First-principles data

hexagonal La2O3 (P-3m1), Sr on La's site next to interstitial H, charge -1, spin 1/2, about Cs symmetry, nucleus: La with 7 O at 2.35 to 2.74 Å, 4.84 Å from the atom with the most spin, mean of 2 alike
functional: DD-PBE0 on HSE06 geometries
remark: this charge is never the stable one; the isotropic part lacks core polarization
isotropic ¹³⁹La hyperfine coupling a: 19.9 MHz
axial ¹³⁹La hyperfine coupling b (A∥ = a + 2b): 3.19 MHz